Computed values

Calculations on a (201)-oriented SrNi5 surface [Pnma] with r²SCAN yield a surface energy of 1.5 J/m².

Calculations on Li8Mn3Si4O15 [Cm] with r²SCAN+U (remark: the magnetic order is undecided) yield a largest atomic moment of 3.90 μB, a magnetisation of 0.18 T and a lead of parallel spins over the best other order of -173.9 meV per magnetic atom.